{"formula": "GeAsSe", "case": "gallium dopant on a germanium site (site 2 of 2) in a sheet, 1-in-8 replacement", "xc": "PBEsol", "work function [eV]": 5.6}
{"formula": "V2CSi", "sg": "R-3m", "case": "(11-20) surface, 8.6 Å film", "xc": "PBEsol", "work function [eV]": 4.1}
{"formula": "CoP", "sg": "Pnma", "case": "(100) surface, 12.5 Å film", "xc": "MS2", "work function [eV]": 5.1}
{"formula": "CoFeTe2(100) slab", "sg": "Imm2, No. 44", "case": "9.8 Å thick film", "xc": "PBEsol", "work function [eV]": 4.6}